First-principles data

stannite Cu2ZnSiTe4(001) slab in No. 121, same facet, different termination by r2SCAN meta-GGA (remark: may be polar) => surface energy 0.9 J/m²